1. LaCO3F [P-62m, No. 189]: DFT-PBEsol static dielectric constant 14
2. BeZnTe2 [P-4m2, No. 115], +0.8% axial strain in the [110] direction: DFT-PBEsol static dielectric constant 10
3. CsRbLa2O4 [P-6m2, No. 187], -1.5% (0001) biaxial strain: DFT-PBEsol static dielectric constant 18
4. cubic ZnS, -2% axial strain in the [001] direction: DFT-r2SCAN static dielectric constant 8 [lab value: unstrained ZnS (β, F-43m): static permittivity = 8.3]
5. CsHS [P2_1/m, No. 11]: DFT-PBEsol static dielectric constant 11
6. SrAl2Te4 [P4/nbm, No. 125], -1% (110) biaxial strain: DFT-r2SCAN static dielectric constant 10
7. PbZn2SeTe2 [Cm, No. 8], in the unit cell of PbCd2SeTe2: DFT-r2SCAN static dielectric constant 15
8. Mg2GaAsN4 [Pmn2_1, No. 31]: DFT-PBEsol static dielectric constant 9
9. Cs2NaIrCl6 [Fm-3m], +1.6% uniaxial strain along [110]: DFT-r2SCAN static dielectric constant 6
10. InS [Pnnm, No. 58], +0.5% (001) biaxial strain: DFT-r2SCAN static dielectric constant 14
11. NaK2TlBr4 [Cmmm, No. 65]: DFT-PBEsol static dielectric constant 11
12. CsK3H4 [I4/mmm], +1.6% biaxial strain in the (001) plane: DFT-PBEsol static dielectric constant 14
13. ScPO3 [R3m, No. 160]: DFT-r2SCAN static dielectric constant 9
14. La2O3 [P-3m1, No. 164], at 8 GPa: DFT-PBEsol static dielectric constant 21 [lab value: La2O3 (hexagonal, P-3m1) at ambient pressure: static permittivity = 30]
15. Ba2CN2BrI [Cm, No. 8], at 3 GPa: SOGGA static dielectric constant 8
16. Cs2NaScH6 [Fm-3m, No. 225]: r2SCAN+D3(BJ) static dielectric constant 8
17. HfGeO4 [I41/amd]: DFT-PBEsol static dielectric constant 14
18. CaSnO3 [R-3, No. 148], +1% (0001) biaxial strain: DFT-PBEsol static dielectric constant 11 [lab value: unstrained CaSnO3 (perovskite, Pnma): static permittivity = 14 (ceramic, 293 K, at 1 MHz)]
19. Pt4SnSi3S4 [P1, No. 1]: DFT-PBEsol static dielectric constant 21
20. MgCdZn2Te2S2 [P2, No. 3]: r2SCAN+D3(BJ) static dielectric constant 9
21. SrTa2O6 [C2/m], +3.6% shear strain between [100] and [010]: DFT-PBEsol static dielectric constant 13 [lab value: unstrained SrTa2O6 (phase not stated): static permittivity = 110]
22. K2ZnO2 [Ibam, No. 72]: DFT-r2SCAN static dielectric constant 12
23. RbLaPbF6 [P3, No. 143]: DFT-r2SCAN static dielectric constant 22
24. Ba4As2HBr [R-3m, No. 166], +3% biaxial (0001) strain at constant perpendicular cell length: DFT-r2SCAN static dielectric constant 28